Calculated properties

Crystal; Space group; Functional; Remark; Highest Γ-point phonon frequency [cm-1]
bismuth tantalate (BiTaO4); I41/a; r2SCAN; without LO-TO splitting; 808